Computed values

Formula	Symmetry	Functional	Result
La5CoAl2	Pbam	DFT-r2SCAN	La-5d N(EF) per eV per La atom 0.87; La-4f N(EF) per eV per La atom 0.089; Co-3d N(EF) per eV per Co atom 0.35; Al-3p N(EF) per eV per Al atom 0.73
rhombohedral Ba₂NiPt	R3m, #160	r²SCAN+rVV10	elastic modulus c11 67.3 GPa; elastic modulus c12 29.9 GPa; elastic modulus c13 7.0 GPa; elastic modulus c33 28.6 GPa; elastic modulus c44 0.8 GPa; elastic modulus c14 0.7 GPa